PBEsol predicts that the band of the bend of OH bonded to Hf (one mode per cell) at the reacting site before the step O-H* + AlEt3 → O-AlEt2* + C2H6 on hydroxylated (-111) face of monoclinic-phase HfO2 with singly coordinated OH at 2.3 nm⁻² and bridging OH at 2.3 nm⁻² (lateral cell size 1.3 nm²) (remark: not checked against measurements) has an infrared intensity (per cell, field normal to the surface) of 18 km/mol.